| crystal | symmetry | theory | result | observed |
|---|---|---|---|---|
| monoclinic LuV6S8 | P2/c, monoclinic | r2SCAN meta-GGA | density 4.73 g/cm³; energy above competing phases 32 meV/atom; cohesive energy 5.19 eV/atom | - |
| BiGaS3 | Pm | r2SCAN+rVV10 | density 5.25 g/cm³; energy above competing phases 16 meV/atom; cohesive energy 3.58 eV/atom | - |
| tetragonal Mg29Ga2Te32 | P-42m, tetragonal | r2SCAN+rVV10 | density 3.88 g/cm³; energy above competing phases 26 meV/atom; cohesive energy 3.16 eV/atom | - |
| Ti3W2NiCu3 | Cmcm | r2SCAN meta-GGA | density 10.08 g/cm³; energy above competing phases -1 meV/atom; cohesive energy 5.33 eV/atom; states at Fermi level 0.49 per eV per atom | - |
| monoclinic YB3O6 | P2_1, monoclinic | r2SCAN meta-GGA | density 4.30 g/cm³; energy above competing phases 28 meV/atom; cohesive energy 6.91 eV/atom | - |
| Cu6Te2Se | P-3m1 | r2SCAN meta-GGA | density 7.09 g/cm³; energy above competing phases 41 meV/atom; cohesive energy 3.44 eV/atom; states at Fermi level 0.12 per eV per atom | - |
| Au | R-3m | r2SCAN+rVV10 | density 17.93 g/cm³; energy above competing phases 75 meV/atom; cohesive energy 3.74 eV/atom; states at Fermi level 0.27 per eV per atom | Au (Fm-3m): cohesive energy = 3.78 eV per atom (0 K); Au (fcc, Fm-3m): density = 19.29 g/cm³ (293 K) |
| rhombohedral ordered W1.5Mo1.5Al | R32, rhombohedral | r2SCAN meta-GGA | density 12.16 g/cm³; energy above competing phases 14 meV/atom; cohesive energy 6.17 eV/atom; states at Fermi level 0.44 per eV per atom | - |
| tetragonal CuPd7S8 | P-4, tetragonal | r2SCAN meta-GGA | density 6.39 g/cm³; energy above competing phases 23 meV/atom; cohesive energy 3.94 eV/atom; states at Fermi level 0.14 per eV per atom | - |
| monoclinic Pb3Er8Bi5Te24 | Cm, monoclinic | r2SCAN+rVV10 | density 7.36 g/cm³; energy above competing phases 54 meV/atom; states at Fermi level 0.32 per eV per atom | - |
| RbC6 | P6/mmm | r2SCAN meta-GGA | density 2.87 g/cm³; energy above competing phases 50 meV/atom; cohesive energy 6.64 eV/atom; states at Fermi level 0.31 per eV per atom | - |
| B20 NiSi | P2_13, cubic | r2SCAN meta-GGA | density 6.48 g/cm³; energy above competing phases 108 meV/atom; cohesive energy 5.03 eV/atom; states at Fermi level 0.30 per eV per atom | NiSi (B31 (MnP type), Pnma): density = 5.86 g/cm³ |